Simulation summary

With PBEsol+SOC, we obtain for CsNiO2 in Cmcm (spins alternating (010) planes) a net magnetization of 0.0 Bohr magnetons per atom. With r²SCAN, we obtain for In2CdTe2 in P21/m a ΔE_f of -0.3 eV atom⁻¹. Calculations on PdNiCuSb in Pmmm with N12 yield a ΔE_f of -0.3 eV atom⁻¹. With mBEEF, we obtain for Zr8Cr in I4/mmm an electronic DOS in a window of about ±0.2 eV centered on the Fermi energy of 1.481 states/eV per atom. With rVV10, we obtain for C10H6S2 in P-1 (at 4 GPa) (remark: without LO-TO splitting) a maximum zone-center phonon frequency (no LO-TO splitting) of 3208 1/cm. With GW (G0W0 from PBE), we obtain for hafnium nitride in P63/mmc an electronic DOS in a window of about ±0.2 eV centered on the Fermi energy of 0.240 states/eV per atom. With PBEsol, we obtain for PuSbTe in P4/nmm a net magnetization of 1.6 Bohr magnetons per atom. With HSE06, we obtain for CsNaVF2Br4 in I-4m2 an average volume per atom of 30 Å3/atom. Calculations on ordered In0.75Ga0.25As in I4/mmm (at 2 GPa) with r²SCAN yield an electronic DOS in a window of about ±0.2 eV centered on the Fermi energy of 0.520 states/eV per atom. Calculations on La3Cu4Sn4 in I-43m with LDA yield an electronic DOS in a window of about ±0.4 eV centered on the Fermi energy of 0.634 states/eV per atom. Calculations on P4SeO7 in P-1 with r²SCAN+D3(BJ) (remark: doubtful) yield a directional harmonic mean hole mass ⟨1/m_h*⟩⁻¹ of 2.178 m_0. Calculations on CuIrNi2Al4 in Pmm2 with BLYP yield an average volume per atom of 13 Å3/atom. Calculations on BaTaIrO6 in P312 with PBEsol (remark: without LO-TO splitting) yield a maximum zone-center phonon frequency (no LO-TO splitting) of 707 1/cm. With PBEsol+DMFT, we obtain for CaNiSnGe2 in I4mm a largest long-lived d-shell local moment in the paramagnetic state of 0.030 Bohr magnetons, a maximum instantaneous local moment of a d shell of 0.956 Bohr magnetons and a quasiparticle mass enhancement 1/Z of 1.063. With LDA, we obtain for CdZn5Se4Te2 in P31m a directional harmonic mean hole mass ⟨1/m_h*⟩⁻¹ of 0.213 m_0. Calculations on HfSnPtS6 in P-31c with r²SCAN+rVV10 yield an average volume per atom of 22 Å3/atom.